HSE run on Ni on Si's site near the interface of pseudomorphic Si0.75Ge0.25 on Si(001), d = 1.9 Å into Si from interface 1, 4 bonded Si neighbours (remark: one site in one model; this method missed its lab check) finished: isotropic 61Ni hyperfine splitting constant of the atom bearing the most spin density, in the -2 charge state = 21.2 MHz